Computed values

trigonal Ti2Zr3VN6 in P-3m1, no. 164 / vdW-DF-cx (remark: doubtful: it includes the strain energy of another functional's geometry) / formation energy from the elements -2.03 eV per atom
monoclinic K4SiCN4 in C2/m, no. 12 / r²SCAN+D4 (remark: doubtful) / direction-averaged hole mass mh (harmonic mean) 3.840 mₑ